Computed values

TcTl₂Br₆ in #225 by r2SCAN + spin-orbit coupling => orbital moments (spins along c, Tc) 0.030 μB, orbital moments (spins along c, Br) 0.003 μB, orbital moments (spins along a, Tc) 0.030 μB, orbital moments (spins along a, Br) 0.003 μB
Ir₂Ni₈Co in #12 by r2SCAN + spin-orbit coupling => orbital moments (spins along [0.64 0 1], Co) 0.071 μB, orbital moments (spins along [0.64 0 1], Ir) 0.086 μB, orbital moments (spins along b, Ir) 0.090 μB
CaMn2Ga9 in P6/mmm by r2SCAN + spin-orbit coupling => orbital moments (spins along c, Mn) 0.014 μB, orbital moments (spins along a, Mn) 0.016 μB
6H-perovskite Ru₂InBa₃O₉ by r2SCAN + spin-orbit coupling => orbital moments (spins along c, Ru) -0.015 μB, orbital moments (spins along a, Ru) 0.018 μB
Ir₃Fe in #139 by r2SCAN + spin-orbit coupling => orbital moments (spins along c, Fe) 0.076 μB, orbital moments (spins along a, Fe) 0.102 μB
In₃MnY₃Ge₂ in #189 by r2SCAN + spin-orbit coupling => orbital moments (spins along c, Y) -0.003 μB, orbital moments (spins along c, Mn) 0.004 μB, orbital moments (spins along a, Y) 0.001 μB, orbital moments (spins along a, Mn) 0.014 μB
FePd9Te2 in P4/mmm by r2SCAN + spin-orbit coupling => orbital moments (spins along c, Fe) 0.042 μB, orbital moments (spins along c, Te) -0.001 μB, orbital moments (spins along a, Fe) 0.061 μB, orbital moments (spins along a, Te) -0.002 μB
FeMn₂V₃ in #123 by r2SCAN + spin-orbit coupling => orbital moments (spins along c, Mn) 0.010 μB, orbital moments (spins along c, Fe) 0.042 μB, orbital moments (spins along a, Mn) 0.011 μB, orbital moments (spins along a, Fe) 0.041 μB
MoCo₂Si in #123 by r2SCAN + spin-orbit coupling => orbital moments (spins along c, Co) 0.012 μB
Ru₅WV₆ in #65 by r2SCAN + spin-orbit coupling => orbital moments (spins along a, W) -0.007 μB, orbital moments (spins along b, W) -0.007 μB
MnGa2Se4 in I-4 by r2SCAN + spin-orbit coupling => orbital moments (spins along [0.11 0.34 1], Mn) 0.013 μB, orbital moments (spins along [1 0.23 −0.05], Mn) 0.011 μB
RhFe₄ in #139 by r2SCAN + spin-orbit coupling => orbital moments (spins along c, Rh) 0.058 μB, orbital moments (spins along a, Rh) 0.061 μB
MnAgCsBr₄ in #11 by r2SCAN + spin-orbit coupling => orbital moments (spins along b, Mn) 0.015 μB, orbital moments (spins along [1 0 −0.19], Mn) 0.013 μB
MnVP in #62 by r2SCAN + spin-orbit coupling => orbital moments (spins along b, Mn) 0.018 μB, orbital moments (spins along c, Mn) 0.020 μB
Au₂Pd₉Fe in #123 by r2SCAN + spin-orbit coupling => orbital moments (spins along c, Fe) 0.060 μB, orbital moments (spins along a, Fe) 0.063 μB
La6FeAl2 in P-62m by r2SCAN + spin-orbit coupling => orbital moments (spins along [120], Fe) 0.041 μB, orbital moments (spins along a, Fe) 0.039 μB